Computed values

With PBEsol on r²SCAN geometries, we obtain for Re_i in amorphous Ta4N (largest interstitial voids as initial sites, relaxed, arithmetic mean over sites) (remark: the same calculation in r2SCAN missed its lab check; a learned potential made the glass; other atoms move most in some hops; single hops understate the barrier to diffusion) a minimum migration energy for one hop of 2.12 eV and a solution energy at the easiest hop's saddle against bulk Re of 2.03 eV.
With r²SCAN, we obtain for Be_i in amorphous Ir45Ta55 (largest interstitial voids as initial sites, relaxed, arithmetic mean over sites) (remark: this method missed its lab check; a learned potential made the glass; single hops understate the barrier to diffusion) a minimum migration energy for one hop of 1.34 eV.
Calculations on an extra Ta atom in amorphous Mo2C (relaxed from the largest voids, mean over sites) with RPBE on r²SCAN geometries (remark: the same calculation in r2SCAN missed its lab check; a learned potential made the glass; other atoms move most in some hops; some hops don't start from their lowest state; single hops understate the barrier to diffusion) yield a minimum migration energy for one hop of 2.10 eV and a solution energy at the easiest hop's saddle against bulk Ta of 2.93 eV.
Calculations on Ge_i in amorphous Ru50Zr50 (largest interstitial voids as initial sites, relaxed, arithmetic mean over sites) with RPBE on r²SCAN geometries (remark: the same calculation in r2SCAN missed its lab check; a learned potential made the glass; single hops understate the barrier to diffusion) yield a minimum migration energy for one hop of 1.09 eV.
With PBEsol on r²SCAN geometries, we obtain for an extra Au atom in amorphous Ru72B28 (relaxed from the largest voids, mean over sites) (remark: the same calculation in r2SCAN missed its lab check; a learned potential made the glass; some hops end in hardly any well; single hops understate the barrier to diffusion) a minimum migration energy for one hop of 2.47 eV.
With r²SCAN, we obtain for Ga_i in amorphous Zr41Si11N48 (largest interstitial voids as initial sites, relaxed, arithmetic mean over sites) (remark: this method missed its lab check; a learned potential made the glass; the glass settled further at some sites; some hops end in hardly any well; single hops understate the barrier to diffusion) a minimum migration energy for one hop of 1.22 eV and a solution energy at the easiest hop's saddle against bulk Ga of 1.85 eV.
Calculations on K_i in amorphous Ru46W28N26 (largest interstitial voids as initial sites, relaxed, arithmetic mean over sites) with RPBE on r²SCAN geometries (remark: the same calculation in r2SCAN missed its lab check; a learned potential made the glass; single hops understate the barrier to diffusion) yield a minimum migration energy for one hop of 2.99 eV and a solution energy at the easiest hop's saddle against bulk K of 4.60 eV.
Calculations on Pt_i in amorphous Ni50Zr50 (largest interstitial voids as initial sites, relaxed, arithmetic mean over sites) with r²SCAN (remark: this method missed its lab check; a learned potential made the glass; single hops understate the barrier to diffusion) yield a minimum migration energy for one hop of 1.04 eV.
Calculations on Sb_i in amorphous Ta2N (largest interstitial voids as initial sites, relaxed, arithmetic mean over sites) with RPBE on r²SCAN geometries (remark: the same calculation in r2SCAN missed its lab check; a learned potential made the glass; other atoms move most in some hops; some hops don't start from their lowest state; single hops understate the barrier to diffusion) yield a minimum migration energy for one hop of 1.96 eV.
With RPBE on r²SCAN geometries, we obtain for an extra Be atom in amorphous WSi2 (relaxed from the largest voids, mean over sites) (remark: the same calculation in r2SCAN missed its lab check; a learned potential made the glass; the glass settled further at some sites; single hops understate the barrier to diffusion) a minimum migration energy for one hop of 0.66 eV and a solution energy at the easiest hop's saddle against bulk Be of 0.59 eV.
With r²SCAN, we obtain for Zn_i in amorphous TiSi (largest interstitial voids as initial sites, relaxed, arithmetic mean over sites) (remark: this method missed its lab check; a learned potential made the glass; single hops understate the barrier to diffusion) a minimum migration energy for one hop of 0.96 eV and a solution energy at the easiest hop's saddle against bulk Zn of 1.51 eV.
Calculations on vanadium interstitial in amorphous W36Si14N50 (largest interstitial voids as initial sites, relaxed, arithmetic mean over sites) with RPBE on r²SCAN geometries (remark: the same calculation in r2SCAN missed its lab check; a learned potential made the glass; the glass settled further at some sites; single hops understate the barrier to diffusion) yield a minimum migration energy for one hop of 1.22 eV and a solution energy at the easiest hop's saddle against bulk V of 0.83 eV.